First-principles data

formula  symmetry  system  theory  remark  result
monoclinic HfO2  P21/c  Si on Hf's site next to interstitial Cu, charge -1  r²SCAN  such values missed their lab check  initial-state O 1s core-level binding energy shift relative to the pristine crystal for an atom 2.5 Å from the defect center (higher value of 2 inequivalent site types at that distance) 0.33 eV; ΔE_B(O 1s) w.r.t. perfect bulk (initial-state approx., 1 atom, 3.1 Å from defect center) 0.06 eV; ΔE_B(O 1s) w.r.t. perfect bulk (initial-state approx., 1 atom, 3.9 Å from defect center) -0.22 eV; ΔE_B(O 1s) w.r.t. perfect bulk (initial-state approx., 1 atom, 4.0 Å from defect center) -0.52 eV; ΔE_B(O 1s) w.r.t. perfect bulk (initial-state approx., 1 atom, 4.6 Å from defect center) -0.38 eV
tetragonal rutile SnO2  -  Cr_Sn, most stable configuration of each charge state  HSE  the supercell may bias an open shell's anisotropy; not checked against measurements  lowest eigenvalue of the elastic dipole tensor in charge state -1, with the Fermi level at the VBM (positive for lattice expansion) -7.1 eV; second-largest principal value of the elastic dipole tensor P_ij at q = -1 with the Fermi level at the valence band edge (positive sign for expansion) -5.6 eV; elastic dipole tensor, max. principal value (q = -1, E_F at VBM, > 0 for expansion) -3.6 eV